Simulation summary

| Crystal | Case | Functional | Remark | Result |
|---|---|---|---|---|
| amorphous InZnO_x (In/Zn = 1/2) | In atom (bonded to 5 O; to 6 O without the defect; 2.67 Å from the defect) at an O vacancy (charge +2; the missing O was bonded to 2 In and 2 Zn; nearest metals Zn at 2.3 Å, Zn at 2.3 Å, In at 2.7 Å, In at 3.0 Å and Zn at 3.0 Å) | DFT-r2SCAN | such values missed their lab check, which had only other elements; a learned potential made the glass | ¹¹⁵In nuclear quadrupole coupling constant (C_Q) 206 MHz; quadrupolar asymmetry parameter η_Q 0.77 |
| amorphous InGaZnO_x (In/Ga/Zn molar ratio 3/1/2) | In atom (neighbours O at 2.10, 2.14, 2.17, 2.25 and 2.33 Å; H at 1.90 Å; nearest metal In at 3.05 Å; 1.9 Å from the defect) at interstitial H (charge -1; as H on metal; nearest metals In at 1.9 Å, In at 2.0 Å, Zn at 2.3 Å, Zn at 2.8 Å and In at 3.2 Å) | LAK on r²SCAN geometries | such values missed their lab check, which had only other elements; a learned potential made the glass; usually not the lowest form at this charge | ¹¹⁵In nuclear quadrupole coupling constant (C_Q) -180 MHz; quadrupolar asymmetry parameter η_Q 0.86 |
| amorphous In-Ga-Zn oxide (In:Ga:Zn = 2:3:1) | In atom (bonded to 5 O at 2.10 to 2.20 Å), defect-free, quenched sample 7 | LAK on r²SCAN geometries | such values missed their lab check, which had only other elements; a learned potential made the glass | ¹¹⁵In nuclear quadrupole coupling constant (C_Q) 199 MHz |
| amorphous In-Ga oxide (In:Ga = 3:1) | In atom (neighbours O at 2.06, 2.08, 2.09, 2.16 and 2.19 Å; nearest metal In at 3.13 Å; 2.45 Å from the defect) at an O vacancy (charge +2; the missing O was bonded to 3 In; nearest metals In at 2.4 Å, In at 2.6 Å, In at 2.8 Å, In at 2.8 Å and Ga at 2.9 Å) | LAK on r²SCAN geometries | such values missed their lab check, which had only other elements; a learned potential made the glass | ¹¹⁵In nuclear quadrupole coupling constant (C_Q) 220 MHz; quadrupolar asymmetry parameter η_Q 0.62 |
| amorphous InZnO_x (In/Zn = 1/3) | In atom (bonded to 4 O; to 5 O without the defect; 2.48 Å from the defect) at an O vacancy (charge +2; the missing O was bonded to 1 In and 3 Zn; nearest metals Zn at 2.3 Å, Zn at 2.3 Å, Zn at 2.5 Å, In at 2.5 Å and Zn at 3.1 Å) | LAK on r²SCAN geometries | such values missed their lab check, which had only other elements; a learned potential made the glass; includes a lasting rearrangement of the glass | ¹¹⁵In nuclear quadrupole coupling constant (C_Q) 437 MHz |
| amorphous InGaZnO_x (In/Ga/Zn molar ratio 5/1/6) | In atom (bonded to 5 O and 1 H; to 5 O without the defect; 1.87 Å from the defect) at interstitial H (charge -1; as H on metal; nearest metals Zn at 1.7 Å, In at 1.9 Å, Zn at 2.2 Å, Zn at 3.3 Å and Zn at 3.3 Å) | HSE06 on r²SCAN geometries | such values missed their lab check, which had only other elements; a learned potential made the glass; usually not the lowest form at this charge | ¹¹⁵In nuclear quadrupole coupling constant (C_Q) 278 MHz |
| amorphous InGaZnO_x (In/Ga/Zn molar ratio 10/1/1) | In atom (bonded to 6 O at 2.09 to 2.34 Å), defect-free, quenched sample 5 | LAK on r²SCAN geometries | such values missed their lab check, which had only other elements; a learned potential made the glass | ¹¹⁵In nuclear quadrupole coupling constant (C_Q) -158 MHz |
| amorphous InZnO_x (In/Zn = 2/1) | In atom (bonded to 4 O; 3.09 Å from the defect) at interstitial H (charge -1; as a hydroxyl; nearest metals Zn at 2.4 Å, Zn at 2.5 Å, Zn at 2.5 Å, Zn at 2.6 Å and In at 3.0 Å) | HSE06 on r²SCAN geometries | such values missed their lab check, which had only other elements; a learned potential made the glass; it may ionize in a larger cell; metals trap two of the electrons, and in HSE06 such forms are almost never as stable as charge +1 | ¹¹⁵In nuclear quadrupole coupling constant (C_Q) -272 MHz |
| amorphous InZnO_x (In/Zn = 1/1) | In atom (bonded to 5 O at 2.02 to 2.20 Å), defect-free, quenched sample 6 | r²SCAN with semicore states | such values missed their lab check, which had only other elements; a learned potential made the glass | ¹¹⁵In nuclear quadrupole coupling constant (C_Q) 349 MHz |
| amorphous In-Zn oxide (In:Zn = 5:1) | In atom (bonded to 6 O at 2.06 to 2.61 Å), defect-free, quenched sample 5 | LAK on r²SCAN geometries | such values missed their lab check, which had only other elements; a learned potential made the glass | ¹¹⁵In nuclear quadrupole coupling constant (C_Q) 333 MHz |
| amorphous InGaZnO_x (In/Ga/Zn molar ratio 4/1/1) | In atom (bonded to 6 O; 3.91 Å from the defect) at interstitial H (charge -1; as a hydroxyl; nearest metals Ga at 2.5 Å, Ga at 2.5 Å, In at 2.6 Å, In at 2.7 Å and In at 2.8 Å) | HSE06 on r²SCAN geometries | such values missed their lab check, which had only other elements; a learned potential made the glass; the structure isn't a minimum in HSE06; metals trap two of the electrons, and in HSE06 such forms are almost never as stable as charge +1 | ¹¹⁵In nuclear quadrupole coupling constant (C_Q) -170 MHz |
| amorphous InGaO_x (In/Ga = 2/1) | In atom (bonded to 5 O at 2.08 to 2.46 Å), defect-free, quenched sample 4 | r²SCAN with semicore states | such values missed their lab check, which had only other elements; a learned potential made the glass | ¹¹⁵In nuclear quadrupole coupling constant (C_Q) -209 MHz |